DFT results

## C-doped GaP (F-43m, 3.9×10²⁰ cm⁻³, 1.56% of Ga sites substituted), periodic array of neutral dopants, at the undoped r2SCAN lattice, no spin-orbit coupling
LAK on r²SCAN geometries results
remark: not checked against measurements
CBM weight on C: 5.0 %
exchange splitting of the conduction band minimum (minority minus majority spin): 0.010 eV

## AlSb (F-43m) with C on 6.25% of the Al sites (1.1×10²¹ cm⁻³), periodic array of neutral dopants, at the undoped r2SCAN+rVV10 lattice, no spin-orbit coupling
LAK on r²SCAN geometries results
remark: not checked against measurements
CBM weight on C: 5.5 %
exchange splitting of the conduction band minimum (minority minus majority spin): 0.054 eV